Calculated properties

1. a-InGaZnO4 cooled at a rate of 3 × 10¹² K/s, O atom (of a hydroxyl; neighbours Ga at 1.89 Å (which has 4 O), Zn at 2.03 Å (4 O), Zn at 2.13 Å (5 O); H at 1.018 Å; 1.02 Å from the defect) at interstitial H (charge +1; as a hydroxyl; nearest metals Ga at 2.2 Å, Zn at 2.4 Å, Zn at 2.4 Å, Zn at 2.5 Å and In at 2.7 Å): LAK with a full core hole on r2SCAN geometries (remark: such values missed their lab check; a learned potential made the glass) shift of the onset of the O K-edge absorption (relative to the same atom without the defect) 1.86 eV, shift of the centroid of the O K-edge absorption (relative to the same atom without the defect) 1.02 eV
2. amorphous In-Ga-Zn-O (In:Ga:Zn = 1:4:1), O atom (neighbours Ga at 1.84 Å (which has 4 O), Ga at 1.87 Å (4 O), Ga at 1.88 Å (4 O); 2.55 Å from the defect) at an O vacancy (charge 0; the missing O was bonded to 3 Ga; nearest metals Ga at 1.4 Å, Ga at 1.7 Å, Ga at 2.4 Å, Ga at 3.5 Å and In at 3.6 Å): r2SCAN with a full core hole (remark: such values missed their lab check; a learned potential made the glass) shift of the onset of the O K-edge absorption (relative to the same atom without the defect) -0.41 eV, shift of the centroid of the O K-edge absorption (relative to the same atom without the defect) -0.35 eV